Computed values

According to r²SCAN, La3Pt4Zn3Cd (Cm) has an average distance between Zn and its 10 nearest neighbours of 2.961 Å and an average distance between Cd and its 10 nearest neighbours of 3.034 Å.